{"formula": "In-Ga-Zn oxide (amorphous, 3:1:2 metal atomic ratio)", "case": "In atom (bonded to 6 O at 2.06 to 2.33 Å), no defects, quench #1", "xc": "r²SCAN", "remark": "such values missed their lab check, which had only other elements; a learned potential made the glass", "quadrupole coupling C_Q of ¹¹⁵In [MHz]": 191, "field-gradient asymmetry η": 0.86}
{"formula": "amorphous In2O3 (a-In2O3)", "case": "In atom (bonded to 6 O at 2.14 to 2.30 Å), no defects, quench #1", "xc": "r²SCAN with semicore states", "remark": "such values missed their lab check, which had only other elements; a learned potential made the glass", "quadrupole coupling C_Q of ¹¹⁵In [MHz]": -173}